{"formula": "wurtzite AlN", "sg": "P63mc", "case": "O on N's site, net spin 0 μB at charge +1 and 1 μB at charge 0", "xc": "DD-r2SCAN", "remark": "one charge is never the lowest (negative U)", "E(+/0) - E_VBM [eV]": 5.84, "E_CBM - E(+/0) [eV]": 0.81}
{"formula": "low-cristobalite SiO2 (101) facet terminated by single silanols at 4.9/nm²", "case": "O atom (in C4H12NO3Si; bonded to 2 O; accepting an H bond from O) of the adsorbed product of the step O-SiH2(NEt2)* + O3 → O-SiH2(NEtCHMe-OOOH)* (earlier: SiH2(NEt2)2 binds at O-H and loses NEt2 as HNEt2), surface concentration Γ = 0.61 nm⁻²", "xc": "r2SCAN on r2SCAN+rVV10 geometries", "remark": "the product may have lower forms; less sure, as electrons probably drifted into a level that the hole pulls down", "atoms-in-molecules (AIM) charge on O with the core vacancy present and its charge counted [e]": -0.02, "screening electrons gained by the adsorbate with the core hole (Bader count, which overstates charge transfer)": 0.08}
{"formula": "reaction NiO(tmeda)* → NiO* + tmeda* on Ni(111)", "case": "tmeda: tetramethylethylenediamine", "xc": "RPBE//rev-vdW-DF2", "remark": "the saddle has no imaginary mode on a rigid slab; DFT didn't follow the whole path", "reaction barrier measured from the adsorbed reactant [eV]": 1.78}
{"formula": "bare TiN(100) surface", "case": "one impact of a neutral 50 eV Ar atom, incident at 75° from the normal, on a line that passes 1.24 Å from N at the top and 1.97 Å from Ti 0.2 Å below the top, slab at 0 K, depths below the host's highest atom, negative above it", "xc": "r2SCAN molecular dynamics", "remark": "one trajectory, not a mean", "lattice kinetic energy of the slab at time 0.8 fs [eV]": 0.00, "lattice kinetic energy of the slab at time 5 fs [eV]": 0.00, "lattice kinetic energy of the slab at time 9.2 fs [eV]": 0.00, "lattice kinetic energy of the slab at time 13.4 fs [eV]": 0.00, "lattice kinetic energy of the slab at time 17.6 fs [eV]": 0.00, "lattice kinetic energy of the slab at time 21.8 fs [eV]": 0.00}